DFT results

Calculations on GaAl2 (I4/mmm) (at 7.5 GPa) with GGA-PBEsol yield a near-Fermi-level density of states (DOS, window half-width ≈ 0.2 eV) of 0.363 states/eV per atom.
Calculations on an isolated sheet of stannic sulfide (+1% uniaxial strain along a shortest lattice vector) with r²SCAN+D3(BJ) yield a theoretical E_gap of 1.90 eV.